Computed values

## tetragonal Am₂Bi (I4/mmm)
r²SCAN+rVV10 results
total DOS at the Fermi energy calculated with SOC: 0.99 per eV per atom

## hexagonal Ti₆CoSe₂ (P6̄2m)
r²SCAN results
L*: 79
CIE 1976 a* coordinate: 2
b* value: 7
CIE 1976 a,b chroma: 8